Calculated properties

Formula	Case	Functional	Remark	Energy relative to the wurtzite phase [meV per formula unit]
zinc blende AlN with B on 6.25% of the cation sites	stress-free, one quasi-random Al45B3N48 cell	GGA-PBEsol	not checked against measurements	42.5
zinc blende Al0.75Sc0.25N with Zn on 4.17% of the cation sites and O on 4.17% of the anion sites	stress-free, one quasi-random Al34Sc12Zn2N46O2 cell	LDA	not checked against measurements	91.9
zinc blende AlN with Mg on 33.3% of the cation sites and V on 16.7% of the cation sites	stress-free, one quasi-random Al24Mg16V8N48 cell	GGA-PBEsol	not checked against measurements	41.0
planar-constrained layered hexagonal phase of Al0.67Sc0.33N with 2.08% of the cations replaced by Be and 2.08% of the anions by O	unstressed, disorder represented by a single Al31Sc16BeN47O quasirandom cell	LDA	not checked against measurements	38.5